DFT results

## C18H19NO2 [P-1]
r2SCAN+rVV10 results
conduction-band effective mass at 16° from [111]: 8.6 m₀
conduction-band effective mass at 25° from [10−1]: 15 m₀
conduction-band effective mass at 14° from [01−1]: 30 m₀

## LiInUCl6 [P-31c]
r2SCAN+U results
electron mass m* in the basal (ab) plane: 20 m₀
effective electron mass in the c direction: 33 m₀

## IrTeI [P21/m]
r2SCAN+rVV10 results
electron effective mass at 13° from the normal to the ab plane: 0.22 m₀
effective mass m_n* for electrons 13° away from the a axis: 0.65 m₀
m_e* along b: 0.89 m₀

## LaNbO4 [P2/c]
r2SCAN results
effective electron mass at 40° to the c direction: 1.4 m₀
m_e* along b: 2.5 m₀
electron effective mass at 40° from the normal to the bc plane: 2.8 m₀

## C9H8N2O2S [P21]
r2SCAN+rVV10 results
electron effective mass at 3° from the normal to the ab plane: 1.9 m₀
m_e* along b: 3.8 m₀
effective mass m_n* for electrons 3° away from the a axis: 10 m₀

## CdBrCl [R3m]
r2SCAN+rVV10 results
electron mass m* in the basal (ab) plane: 0.33 m₀
effective electron mass in the c direction: 0.36 m₀

## CsAlH [R-3m]
r2SCAN+rVV10 results
electron mass m* in the basal (ab) plane: 0.029 m₀
effective electron mass in the c direction: 0.92 m₀

## (H3O)2SiF6·2H2O [P21/c]
r2SCAN+rVV10 results
m_e* along b: 0.57 m₀
electron mass transverse to that direction: 0.55 m₀

## BaSc2Ge3O10 [P21/m]
r2SCAN results
electron effective mass along a: 0.49 m₀
m_e* along b: 0.60 m₀
m_e* (⊥ ab): 0.69 m₀

## U2CmO6 [Cc]
r2SCAN+U results
m_e* along b: 6.9 m₀
effective electron mass in the c direction: 40 m₀

## Ac2ONI [I-4m2]
r2SCAN+rVV10 results
electron mass m* in the basal (ab) plane: 0.28 m₀
effective electron mass in the c direction: 4.5 m₀

## MoPO4 [Cmcm]
r2SCAN+U results
effective electron mass in the c direction: 1.1 m₀
m_e* along b: 1.2 m₀
electron effective mass along a: 1.3 m₀

## PbAl2O5 [Cmcm]
r2SCAN results
effective electron mass in the c direction: 0.28 m₀
electron effective mass along a: 0.50 m₀
m_e* along b: 0.53 m₀

## HfSnS3 [P21/m]
r2SCAN+rVV10 results
m_e* along b: 0.36 m₀
effective electron mass in the c direction: 1.5 m₀
electron effective mass perpendicular to the bc plane: 4.5 m₀

## Y4NiMn3O12 [P-1]
r2SCAN+U results
m_e* at 19° from the (010) plane normal: 1.1 m₀
effective electron mass at 3° to the c direction: 1.2 m₀
effective mass m_n* for electrons 19° away from the a axis: 1.4 m₀

## CsCrVCl6 [P312]
r2SCAN+U+rVV10 results
electron mass m* in the basal (ab) plane: 21 m₀
effective electron mass in the c direction: 20 m₀